Calculated properties

zinc-blende GeSi (F-43m), Li on Ge's site; HSE06 (remark: not converged with the cell's size; may be too deep); ZPL for capture of a valence-band hole (initial charge state -2): 0.77 eV; relaxation energy E_rel (hole capture, initial charge -2): 0.11 eV; average phonon energy for hole capture in charge state -2: 32 meV; HR factor S, lower limit (h⁺ capture, charge state -2): 3.5; classical barrier height Eb for nonradiative h⁺ capture at q = -2: 0.98 eV; PL peak position for radiative hole capture by the -2 charge state: 0.66 eV
180° DW on (11-20) in wurtzite-type SiC, the armchair inversion boundary, at +4% biaxial strain across the polar axis; r²SCAN+rVV10 (remark: this method missed its lab check); domain-wall expansion (wall-normal): 4 pm
adsorbed Mo(HF)NF4 on β-phase Mo2N(001) with a mixed Mo–N termination; rev-vdW-DF2 (remark: some starts fell apart, so it may be short-lived); shortest molybdenum-molybdenum bond from adsorbate to surface: 2.53 angstrom; shortest F–Mo bond length between adsorbate and surface: 2.13 angstrom; shortest N–Mo bond length between adsorbate and surface: 2.02 angstrom; maximum Mo–F bond distance in the adsorbate: 2.33 angstrom; r(F–H) within the adsorbate: 0.96 angstrom; r(Mo–N) within the adsorbate: 2.02 angstrom
Ru (P6_3/mmc, no. 194), boron atoms inserted at random interstitial positions, 6.2 per 100 lattice sites, atoms at rest, averaged over directions; r²SCAN + Kubo-Greenwood on PBEsol geometries (remark: not checked against measurements); ρ0: 17.9 uOhm cm; concentration-normalised residual resistivity of the defects: 2.9 μΩ cm per % of sites